CeAgZnAs2(10-11) (space group P3m1)
functional: r2SCAN+rVV10
remark: may be polar
surface energy: 0.68 J/m2